DFT results

K5Pb2S5 (C2/m)
functional: r2SCAN+rVV10
states at the Fermi level: 0.19 per eV per atom

Y6AuZn5 (Cmmm)
functional: r2SCAN meta-GGA
states at the Fermi level: 0.76 per eV per atom

Hf₃NbZn₄ (P4/mmm)
functional: r2SCAN meta-GGA
states at the Fermi level: 0.24 per eV per atom

Rh3AgZn4 (P4/mmm)
functional: r2SCAN meta-GGA
states at the Fermi level: 0.22 per eV per atom

La₂Pd₃Ge₂ (C2/m)
functional: r2SCAN meta-GGA
states at the Fermi level: 0.43 per eV per atom

SrLaIn₂ (P2₁/m)
functional: r2SCAN meta-GGA
states at the Fermi level: 0.49 per eV per atom

Cu₃Si₂ (R3̄m)
functional: r2SCAN meta-GGA
states at the Fermi level: 0.26 per eV per atom

Sc₂MnZn₁₆ (R3m)
functional: r2SCAN meta-GGA
states at the Fermi level: 0.30 per eV per atom

Pt₃Cu₂In (Cmmm)
functional: r2SCAN meta-GGA
states at the Fermi level: 0.32 per eV per atom

Cu₃S₂Cl₂ (P2/m)
functional: r2SCAN meta-GGA
states at the Fermi level: 0.34 per eV per atom

Y₂CrCoSi₂C (Cm)
functional: r2SCAN meta-GGA
states at the Fermi level: 0.40 per eV per atom

Hf₃Zr₂Bi₂ (C2/m)
functional: r2SCAN meta-GGA
states at the Fermi level: 0.67 per eV per atom

ZrTi7N8 (Fm-3m)
functional: r2SCAN meta-GGA
states at the Fermi level: 0.43 per eV per atom

ScCoIn (Cmcm)
functional: r2SCAN meta-GGA
states at the Fermi level: 0.33 per eV per atom

YFeCuSi₂ (I4̄m2)
functional: r2SCAN meta-GGA
states at the Fermi level: 0.41 per eV per atom

RaNb₅O₈ (P4/m)
functional: r2SCAN meta-GGA
states at the Fermi level: 0.14 per eV per atom

Y2Au6Al (P-3m1)
functional: r2SCAN meta-GGA
states at the Fermi level: 0.37 per eV per atom

Sr₂RhCu (Amm2)
functional: r2SCAN meta-GGA
states at the Fermi level: 0.37 per eV per atom

Ca₂Rh₃As₄ (Fmmm)
functional: r2SCAN meta-GGA
states at the Fermi level: 0.50 per eV per atom

Mo₁₂Al₃Si (Pmmm)
functional: r2SCAN meta-GGA
states at the Fermi level: 0.50 per eV per atom

Y₂Pd₃CuGe₄ (P4̄m2)
functional: r2SCAN meta-GGA
states at the Fermi level: 0.39 per eV per atom

Mg3InGa12 (P4/mmm)
functional: r2SCAN meta-GGA
states at the Fermi level: 0.33 per eV per atom

V₃Mn₄Fe (P4/mmm)
functional: r2SCAN meta-GGA
states at the Fermi level: 0.67 per eV per atom

K2NiF4-type Sr₂RuO₄
functional: r2SCAN meta-GGA
states at the Fermi level: 0.22 per eV per atom

VCr3As4 (P2/m)
functional: r2SCAN meta-GGA
states at the Fermi level: 0.37 per eV per atom

Hf2CuZn (Fm-3m)
functional: r2SCAN meta-GGA
states at the Fermi level: 0.78 per eV per atom

Sr₂Mg₃GaSn₄ (P4̄m2)
functional: r2SCAN meta-GGA
states at the Fermi level: 0.21 per eV per atom

BaAgZn₂ (Pmmn)
functional: r2SCAN meta-GGA
states at the Fermi level: 0.51 per eV per atom

VCoAl5 (P4/mmm)
functional: r2SCAN meta-GGA
states at the Fermi level: 0.29 per eV per atom

Mg₁₄InSn (P4/mmm)
functional: r2SCAN meta-GGA
states at the Fermi level: 0.34 per eV per atom

YGaSi (I4₁md)
functional: r2SCAN meta-GGA
states at the Fermi level: 0.15 per eV per atom

BaCaPt2 (P-6m2)
functional: r2SCAN meta-GGA
states at the Fermi level: 0.33 per eV per atom